Calculated properties

Sb2Se4V [C2/m, no. 12], neutral vacancy on the antimony sublattice (site 1 of 2), vs. pure elements, 28 atoms/cell by r²SCAN+rVV10 → E_form 0.6 eV
AuCsSe3(001) surface [C2/c, no. 15], 10.6 Å thick layer by HSE06 → surface energy 0.1 J/m2
zircon-type lutetium orthovanadate [I41/amd, no. 141], cadmium incorporated on the lutetium sublattice, 1 of 8 replaced by rev-vdW-DF2 → M_tot per cell 0.923 μ_B, largest local spin magnetic moment μ_spin 0.054 μ_B
Al2As7In5 [P1, no. 1], neutral vacancy on the aluminum sublattice (site 2 of 2), 28-site supercell by HSE06 → calculated largest energy gap near the Fermi level 0.695 eV, calculated HOMO-LUMO energy gap ΔEHL 0.000 eV
AlIn2Zr [I4/mmm, no. 139], gallium incorporated on the aluminum sublattice, 1 of 9 replaced by r2SCAN → substitutional energy -0.2 eV
Ge5SSe3SnTe2 [Cm, no. 8] by PET-OMat-S (machine-learned potential) → compression modulus 30 GPa
CdZn5S6 [R3] by BLYP → calculated largest energy gap near the Fermi level 1.946 eV, calculated HOMO-LUMO energy gap ΔEHL 1.946 eV
Nb2PdSi2 [P4/mbm, no. 127] by r²SCAN+SOC → average DOS within approximately ±0.4 eV of the Fermi level 0.532 states/eV per atom